{"formula": "SnS-type SnSe monolayer", "case": "at -4% biaxial strain, relaxed from a polar start", "xc": "PBEsol", "remark": "not checked against measurements; it has no polar well", "a_armchair [Å]": 4.067, "lattice period along the zigzag axis [Å]": 4.068, "vertical distance between the topmost and bottommost atoms [Å]": 3.29, "off-centre shift of the cations in the armchair direction [Å]": 0.002, "2D stress σ along the armchair direction (σ > 0 for tension) [N/m]": -1.74, "zigzag-direction 2D stress (positive in tension) [N/m]": -1.74}